1. ordered Hf0.5Ti0.5PdCuAl (P-4m2): WC calculated band gap 0.0 eV